Task: estimate the r²SCAN+rVV10 result for CsTlGeO2Se [P-1].
Answer: calculated least direct gap with spin-orbit coupling 2.27 eV

Task: estimate the r²SCAN+rVV10 result for Rb4TeSe [P4/mmm].
Answer: calculated least direct gap with spin-orbit coupling 1.97 eV